First-principles data

When Hg3Ta2SO4F10 (Fdd2, No. 43) is calculated with r2SCAN, of the electrons alone, at long wavelengths, the linear birefringence is 0.247 and the refractive index n is 1.807.